First-principles data

Compound; Symmetry; Case; Method; Result
silver aluminium oxide; Pna2_1; Li atom occupying an Ag lattice site, 1 of 8 replaced; r2SCAN meta-GGA; "cell parameter a 5.415 Å; unit cell dimension b 6.923 Å; length of lattice vector c 5.332 Å; avg. dopant–NN distance (4 neighbors) 2.177 Å; relative change in mean atomic volume -1.889 %"
Sc2PdCu2; -; slab cut parallel to the (110) plane, approximately 12 Å thick, indexed in the unit cell of the ordered structure; DFT (PBEsol); "cell parameter a 4.636 Å; unit cell dimension b 14.62 Å; ⟨d_NN⟩ 2.616 Å; vertical distance between the top and bottom atoms 9.443 Å"
RbNaMg2P2; P4mm; -; r2SCAN meta-GGA; "cell parameter a 4.374 Å; length of lattice vector c 7.902 Å"
In3Ga3P2Sb4; Cm; Sn atom occupying an In lattice site (site 1 of 3), 1 of 9 replaced; r2SCAN meta-GGA; "cell parameter a 14.44 Å; unit cell dimension b 4.353 Å; length of lattice vector c 12.28 Å; avg. dopant–NN distance (4 neighbors) 2.781 Å; relative change in mean atomic volume 0.565 %"
Mg6PtGa2; P31m; Pb substituting for Mg (13-fold site), 1 in 36; DFT (PBEsol); "cell parameter a 7.741 Å; length of lattice vector c 3.325 Å; avg. dopant–NN distance (13 neighbors) 3.168 Å; relative change in mean atomic volume 1.305 %"
Cd3ZnS4; P-4m2; Ga substituting for Cd (site 2 of 2), 1 in 12; r2SCAN meta-GGA; "cell parameter a 4.048 Å; length of lattice vector c 11.58 Å; avg. dopant–NN distance (4 neighbors) 2.361 Å; relative change in mean atomic volume -0.367 %"
SnGe2; C2/m; -; r2SCAN meta-GGA; "cell parameter a 13.97 Å; unit cell dimension b 4.224 Å; length of lattice vector c 5.994 Å; ρ_calc 5.474 g cm⁻³; ⟨d_NN⟩ 2.521 Å; β angle of the conventional unit cell 115.2 deg"
PtNi2B; Cmcm; -; r2SCAN meta-GGA; "cell parameter a 2.834 Å; unit cell dimension b 8.366 Å; length of lattice vector c 7.043 Å; ρ_calc 12.86 g cm⁻³; ⟨d_NN⟩ 2.065 Å; average distance between Pt and its 15 nearest neighbours 2.624 Å"